First-principles data

Task: estimate the DFT-PBEsol result for AlCuAgMn (space group No. 216) (+1% biaxial strain in the (001) plane).
Answer: M_orb for the most magnetic atomic species 0.002 μB, E_strain 0.170 meV/atom and direction-averaged in-plane stress σip (positive for tension) 0.386 GPa

Task: estimate the DFT (LDA) result for Pt₃Fe (space group No. 139) (+0.75% biaxial strain in the (001) plane).
Answer: M_orb for the most magnetic atomic species 0.095 μB, E_strain 1.460 meV/atom and direction-averaged in-plane stress σip (positive for tension) 2.326 GPa

Task: estimate the DFT-r2SCAN result for GaCo₄ (space group No. 87) (-3.6% biaxial strain in the (001) plane) (remark: doubtful).
Answer: M_orb for the most magnetic atomic species 0.064 μB, E_strain 21.73 meV/atom and direction-averaged in-plane stress σip (positive for tension) -9.699 GPa

Q: What does DFT (LDA) give for CoNiCu (space group P3m1) (at 4 GPa)?
A: The M_orb for the most magnetic atomic species is 0.068 μB.

Task: estimate the DFT (LDA) result for AgCo (space group No. 166).
Answer: M_orb for the most magnetic atomic species 0.094 μB

Task: estimate the DFT-PBEsol result for Ga₂CuFe (space group No. 123) (+2.4% uniaxial strain along [001], other dimensions held).
Answer: M_orb for the most magnetic atomic species 0.078 μB, E_strain 3.379 meV/atom and stress along the uniaxial loading direction (positive for tension) 3.873 GPa

Task: estimate the DFT-PBEsol result for CdNi₃ (space group No. 25).
Answer: M_orb for the most magnetic atomic species 0.032 μB

Task: estimate the BEEF-vdW result for AlB2-type chromium diboride (-1.5% biaxial strain in the (0001) plane).
Answer: M_orb for the most magnetic atomic species -0.014 μB, E_strain 7.062 meV/atom and direction-averaged in-plane stress σip (positive for tension) -9.963 GPa

Task: estimate the DFT-r2SCAN result for Al₂InMn (space group No. 139) (remark: doubtful).
Answer: M_orb for the most magnetic atomic species 0.018 μB

Q: What does WC give for Ga₂NiMn (space group No. 123) (on the lattice of MnPdGa2)?
A: The M_orb for the most magnetic atomic species is 0.029 μB.

Q: What does WC give for Co2GaGe (space group Fm-3m) (+1.5% uniaxial strain along [111])?
A: The M_orb for the most magnetic atomic species is 0.027 μB.

Task: estimate the rVV10 result for Mn5In2Al (space group I4/mmm).
Answer: M_orb for the most magnetic atomic species 0.031 μB, νH 0.287, vL (polycrystal) 5.190 km/s, polycrystalline transverse sound velocity 2.837 km/s and Debye characteristic temperature from elastic data 385.1 K